First-principles data

Compound, Symmetry, System, Functional, Remark, Result
LuNaSSe(1 0 0) surface, I41md, 11.2 Å slab, vdW-DF-cx, -, E_vac − E_VBM 5.05 eV
MgNi2Ga, Fm-3m, "In(Mg) defect, 1 out of 8", DFT (r2SCAN), -, average DOS within approximately ±0.4 eV of the Fermi level 0.561 states/eV per atom
YScInN3, I4mm, "C(N) defect (next to 4 In, 1 Sc and 1 Y), 1 out of 15", rev-vdW-DF2, -, total magnetic moment per cell 0.991 μ_B; maximum atom-resolved spin moment 0.273 μ_B
In2BiTe3(10-10) surface, P-3m1, 7.7 Å slab, DFT (PBE), doubtful, average DOS within approximately ±0.2 eV of the Fermi level 0.450 states/eV per atom